amorphous 1:3:6 indium-gallium-zinc oxide, hydroxyl's O at interstitial H (charge +1) by HSE06 on r2SCAN geometries (remark: such values missed their lab check; a learned potential made the glass; some sites aren't minima in HSE06; some sites include a lasting rearrangement of the glass) → 31-site mean of the magnitude of C_Q = eQV_zz/h for O-17 5.43 MHz, minimum magnitude of the ¹⁷O quadrupolar coupling constant C_Q over 31 sites 2.67 MHz, 31-site maximum of the magnitude of C_Q = eQV_zz/h for O-17 7.55 MHz, 1σ scatter of absolute ¹⁷O C_Q values over 31 sites 1.27 MHz, site-averaged magnitude of C_Q for ¹⁷O coordinated to 1 Ga and 1 Zn (7 sites) 6.16 MHz, site-averaged magnitude of C_Q for ¹⁷O coordinated to 1 Ga and 2 Zn (3 sites) 5.43 MHz
amorphous 1:1:2 indium-gallium-zinc oxide, hydroxyl's O at interstitial H (charge -1; with two electrons trapped on metals) by LAK on r2SCAN geometries (remark: such values missed their lab check; a learned potential made the glass; most sites may ionize in a larger cell; some sites aren't minima in HSE06; most sites include a lasting rearrangement of the glass; most sites are probably less stable than at charge +1) → site-averaged magnitude of C_Q for ¹⁷O coordinated to 1 In and 2 Zn (12 sites) 5.65 MHz, mean magnitude of the nuclear quadrupole coupling constant C_Q of ¹⁷O over the 4 sites bonded to 3 Zn 5.02 MHz
amorphous In-Ga-Zn oxide (In:Ga:Zn = 4:1:1), O atom (of those within 4 Å) whose 1s level changes most at an O vacancy holding two H (charge 0) by HSE06 on r2SCAN geometries (remark: such values missed their lab check; a learned potential made the glass; some sites include a lasting rearrangement of the glass) → 7-site mean of the magnitude of C_Q = eQV_zz/h for O-17 4.02 MHz, minimum magnitude of the ¹⁷O quadrupolar coupling constant C_Q over 7 sites 2.72 MHz, 7-site maximum of the magnitude of C_Q = eQV_zz/h for O-17 6.12 MHz, 1σ scatter of absolute ¹⁷O C_Q values over 7 sites 1.21 MHz
Ga-Zn-O in the amorphous phase (Ga:Zn at. ratio 1:1), O atom (of those within 4 Å) whose 1s level changes most at an O vacancy holding one H (charge +1) by LAK on r2SCAN geometries (remark: such values missed their lab check; a learned potential made the glass; some sites include a lasting rearrangement of the glass) → 24-site mean of the magnitude of C_Q = eQV_zz/h for O-17 4.20 MHz, minimum magnitude of the ¹⁷O quadrupolar coupling constant C_Q over 24 sites 1.64 MHz, 24-site maximum of the magnitude of C_Q = eQV_zz/h for O-17 5.85 MHz, 1σ scatter of absolute ¹⁷O C_Q values over 24 sites 1.36 MHz, site-averaged magnitude of C_Q for ¹⁷O coordinated to 2 Ga and 1 Zn (9 sites) 5.15 MHz, site-averaged magnitude of C_Q for ¹⁷O coordinated to 2 Ga and 2 Zn (6 sites) 2.15 MHz
amorphous 2:1:1 indium-gallium-zinc oxide, hydroxyl's O at interstitial H (charge +1) by LAK on r2SCAN geometries (remark: such values missed their lab check; a learned potential made the glass; some sites aren't minima in HSE06; some sites include a lasting rearrangement of the glass) → 33-site mean of the magnitude of C_Q = eQV_zz/h for O-17 5.51 MHz, minimum magnitude of the ¹⁷O quadrupolar coupling constant C_Q over 33 sites 3.23 MHz, 33-site maximum of the magnitude of C_Q = eQV_zz/h for O-17 7.32 MHz, 1σ scatter of absolute ¹⁷O C_Q values over 33 sites 1.03 MHz, site-averaged magnitude of C_Q for ¹⁷O coordinated to 2 In and 1 Zn (7 sites) 5.36 MHz, mean magnitude of the nuclear quadrupole coupling constant C_Q of ¹⁷O over the 8 sites bonded to 3 In 5.95 MHz
amorphous InGaZnO₄ with a low mass density of 4.75 g cm⁻³, O atom (of those within 4 Å) whose 1s level changes most at an O vacancy holding two H (charge 0) by HSE06 on r2SCAN geometries (remark: such values missed their lab check; a learned potential made the glass; some sites include a lasting rearrangement of the glass) → 10-site mean of the magnitude of C_Q = eQV_zz/h for O-17 4.43 MHz, minimum magnitude of the ¹⁷O quadrupolar coupling constant C_Q over 10 sites 2.41 MHz, 10-site maximum of the magnitude of C_Q = eQV_zz/h for O-17 5.63 MHz, 1σ scatter of absolute ¹⁷O C_Q values over 10 sites 1.17 MHz
In-Ga-O in the amorphous phase (In:Ga at. ratio 1:2), O atom (of those within 4 Å) whose 1s level changes most at an O vacancy (charge +2) by LAK on r2SCAN geometries (remark: such values missed their lab check; a learned potential made the glass; some sites include a lasting rearrangement of the glass) → 37-site mean of the magnitude of C_Q = eQV_zz/h for O-17 4.59 MHz, minimum magnitude of the ¹⁷O quadrupolar coupling constant C_Q over 37 sites 0.58 MHz, 37-site maximum of the magnitude of C_Q = eQV_zz/h for O-17 6.75 MHz, 1σ scatter of absolute ¹⁷O C_Q values over 37 sites 1.69 MHz, mean magnitude of the nuclear quadrupole coupling constant C_Q of ¹⁷O over the 8 sites bonded to 3 Ga 5.58 MHz, site-averaged magnitude of C_Q for ¹⁷O coordinated to 2 In and 1 Ga (5 sites) 5.59 MHz
amorphous 3:2:1 indium-gallium-zinc oxide, O atom (of those within 4 Å) whose 1s level changes most at an O vacancy holding one H (charge +1) by HSE06 on r2SCAN geometries (remark: such values missed their lab check; a learned potential made the glass; some sites include a lasting rearrangement of the glass) → 25-site mean of the magnitude of C_Q = eQV_zz/h for O-17 3.63 MHz, minimum magnitude of the ¹⁷O quadrupolar coupling constant C_Q over 25 sites 1.00 MHz, 25-site maximum of the magnitude of C_Q = eQV_zz/h for O-17 6.04 MHz, 1σ scatter of absolute ¹⁷O C_Q values over 25 sites 1.46 MHz, mean magnitude of the nuclear quadrupole coupling constant C_Q of ¹⁷O over the 3 sites bonded to 3 Ga 5.36 MHz, site-averaged magnitude of C_Q for ¹⁷O coordinated to 2 In and 2 Ga (4 sites) 3.00 MHz